- W₂MoS₅Te (space group Cm, No. 8): GFN1-xTB (tight binding) (remark: doubtful) orientationally averaged effective hole mass (harmonic average) 1.136 mₑ
- Hf₂Sn₂Se₃S₅ (space group Cm, No. 8): HSE06+D3(BJ) (remark: doubtful) orientationally averaged effective hole mass (harmonic average) 0.578 mₑ
- MgAg₂SnS₄ (space group I-42m, No. 121): r2SCAN+D3(BJ) orientationally averaged effective hole mass (harmonic average) 0.469 mₑ
- BeCd₆SeTe₆ (space group R3m, No. 160): r2SCAN orientationally averaged effective hole mass (harmonic average) 0.295 mₑ